{"compound": "SrCuGe", "space_group": "#187", "system": "(112̄0) surface plane, 8.3 Å film", "method": "r²SCAN", "mean nearest-neighbour (NN) spacing [Å]": 2.622, "film thickness measured between the outermost atomic centers [Å]": 6.354, "minimum atomic pair distance r_min [Å]": 2.329}
{"compound": "Cs₂BaSrTe₂F₂", "space_group": "#99", "method": "LDA", "remark": "doubtful", "m_h* (harmonic average over directions) [m_0]": 1.063}